Simulation summary

Task: estimate the HSE06 on r2SCAN geometries result for an In atom (bonded to 6 O; 2.48 Å from the defect) at interstitial H (charge +1; as a hydroxyl; nearest metals Zn at 2.4 Å, In at 2.5 Å, In at 2.6 Å, In at 2.7 Å and Zn at 2.8 Å) in amorphous In-Zn-O with In:Zn = 2:1 (remark: such values missed their lab check, which had only other elements; a learned potential made the glass).
Answer: QCC C_Q for In-115 -278 MHz